Simulation summary

Within DD-RSH-CAM, interstitial Pt in 2H-WSe2 in P63/mmc (remark: this charge state isn't settled) is found to have a nearest-neighbour Pt–Se distance, charge state +1 of 2.32 Å. Within r2SCAN+rVV10, the reaction O-Si(nPr)Cl2* + H2O → O-Si(nPr)Cl(OH)* + HCl (co-reactant's ligand exchange; following O-H* + Si(nPr)Cl3 → O-Si(nPr)Cl2* + HCl; the grafted Si is bonded to one O of the surface) on α-cristobalite SiO2(101) with 4.9 single silanols per nm² (1.63 nm² cell) (remark: this method missed its lab check on barriers) is found to have an activation barrier relative to the adsorbed state of 0.65 eV, an ETS − E(separated reactants) of 0.04 eV, an energy barrier of the reverse surface reaction, from adsorbed products of 0.85 eV and an overall reaction barrier, maximum energy rise from any state to a subsequent state, including product desorption of 0.65 eV. CHCHC(CC)CHCHCC(a) → CCHC(CC)CHCHCC(a) + H(a) on the Ru(0001) facet was studied in r2SCAN+rVV10//rev-vdW-DF2 (remark: not checked against measurements), where its reaction energy for separately adsorbed reactants and products equals -0.39 eV. A Na_Hf center in monoclinic HfO2 (net spin moment: 1 μB for charge -2, 0 μB for charge -3) was studied in hybrid DFT (HSE06) (remark: one charge is never the lowest (negative U); from an extrapolated curve; such barriers missed their lab check, and real ones can be far lower), where its Marcus barrier for conduction-band electron capture by the -2 charge state equals 1.34 eV. Within rev-vdW-DF2 on r2SCAN+rVV10 geometries, the reaction Si-N + H2 → Si-H + H-N of one molecule with one Si-N bond in amorphous SiOCN (hydrogen content 11 at.%, cell composition Si40O40N18C10H14) (at a representative 1.73 Å Si–N bond, attacked Si coordinated by 2 O, 1 N and 1 C, leaving N by 3 Si at 116° and 118° to the bond) (remark: not checked against measurements; the glass is a bond-switching model) is found to have a pre-reaction complex (PRC) formation energy from the free gas molecule and the empty glass host of -0.17 eV. Within HSE06-D3(BJ)//r2SCAN+rVV10, the reaction O-H* + MoO2Br2 → O-MoO2Br* + HBr at a full inhibitor layer of bis(dimethylamino)dimethylsilane (bound by SiMe2(NMe2)2 + H* → SiC4H12N* + C2H7N; 1.8 per nm²) on OH-terminated amorphous Al2O3 (7.2 OH nm⁻²) (surface cell area 1.11 nm²) (remark: not checked against measurements; one patch of a glass that a learned potential made; the slab has a lower form) is found to have an overall reaction energy, separated reactants to separated products of -0.35 eV. Within binary-encounter-Bethe (BEB) theory on Hartree-Fock orbitals with an ωB97M-V threshold, gaseous SiI4 (name: silicon tetraiodide) (remark: not checked against measurements) is found to have an electron-impact total ionization cross section (TICS) at 10 eV of 0.341 Å², an electron-impact total ionization cross section (TICS) at 12 eV of 2.50 Å², an electron-impact total ionization cross section (TICS) at 15 eV of 7.00 Å², an electron-impact total ionization cross section (TICS) at 20 eV of 13.2 Å², an electron-impact total ionization cross section (TICS) at 30 eV of 19.8 Å² and an electron-impact total ionization cross section (TICS) at 50 eV of 23.3 Å². Within DD-r2SCAN, a nearest-neighbor V_Si–Ga_Si pair in diamond cubic Si (net spin moment: 1 μB for charge 0, 2 μB for charge -1) (remark: the spin is unsure; such barriers missed their lab check, and real ones can be far lower) is found to have a Marcus barrier for conduction-band electron capture by the 0 charge state of 0.22 eV and a non-radiative hole-capture barrier by Marcus theory, starting from charge state -1 of 0.32 eV. Within CCSD(T)//ωB97X-D3(BJ), gas-phase negative ion formation via e⁻ + AlHF → AlF + H⁻ (remark: not checked against measurements) is found to have a thermochemical onset at 0 K of 0.65 eV. Within r2SCAN-D4//ωB97X-D3(BJ), the gas-phase ion-pair formation e⁻ + GeCl2(NHMe2) → GeCl2⁻ + HNMe2⁺ + e⁻ (remark: not checked against measurements) is found to have a thermochemical onset at 0 K of 7.60 eV. the post-reaction complex of the ligand exchange InF3 + AlH(CH3)2 → InHF2 + Al(CH3)2F in the gas phase (spin multiplicity 1) was studied in ωB97X-D3(BJ), where its d(In–F) for the bond broken by the reaction equals 2.12 Å, its In-F MBO (bond broken on reaction) equals 0.34, its d(Al–H) for the bond broken by the reaction equals 4.21 Å, its Al-H MBO (bond broken on reaction) equals 0.00, its separation of the indium and hydrogen atoms between which the reaction forms a bond equals 1.68 Å and its In–H Mayer BO (bond made in the reaction) equals 0.97. Within r2SCAN+rVV10, the reaction MoCl5 → MoCl5* (between the inhibitors) at a full inhibitor layer of 1-hexyne (bound by BuCCH → C6H9* + ½ H2; 5.6 per nm²) on bare TiN(100) (1.78 nm² cell) (remark: not checked against measurements; the adsorbed precursor is ionized, so this holds only at about one per cell; the inhibitors move aside, over an unknown barrier; the top may be a constrained point on the way into the layer) is found to have an activation energy from the adsorbed state of 0.80 eV.